DFT results

According to DFT (r2SCAN), the (100) surface of La2Ni2In [P4/mbm] (7.5 Å film) has a near-Fermi-level density of states (DOS, window half-width ≈ 0.2 eV) of 0.718 states/eV per atom.